Calculated properties

[r²SCAN+rVV10] orthorhombic elemental iodine: net spin moment = 0.00 μB per atom